Computed values

1. Ba3CoO4 in C2/c, monoclinic: r²SCAN+U (remark: has imaginary modes; without LO-TO splitting) highest zone-center phonon 610 cm⁻¹
2. Ni(H2PO4)2·2H2O in P21/c, monoclinic: r²SCAN+U+rVV10 (remark: without LO-TO splitting) highest zone-center phonon 3385 cm⁻¹
3. Y2MgHfO6 in P21/c: r2SCAN meta-GGA (remark: without LO-TO splitting) highest zone-center phonon 696 cm⁻¹
4. SrCuInS3 in P21/m, monoclinic: r2SCAN meta-GGA (remark: without LO-TO splitting) highest zone-center phonon 300 cm⁻¹
5. CsNiI3 in P63/mmc, hexagonal: r²SCAN+U+rVV10 (remark: without LO-TO splitting) highest zone-center phonon 176 cm⁻¹
6. 6H-perovskite Ba3ZrIr2O9: r2SCAN meta-GGA (remark: without LO-TO splitting) highest zone-center phonon 787 cm⁻¹
7. FeP2TeO8 in P-1, triclinic: r²SCAN+U (remark: without LO-TO splitting) highest zone-center phonon 1231 cm⁻¹
8. strontium pyrophosphate in C2/m, monoclinic: r2SCAN meta-GGA (remark: has imaginary modes; without LO-TO splitting) highest zone-center phonon 1100 cm⁻¹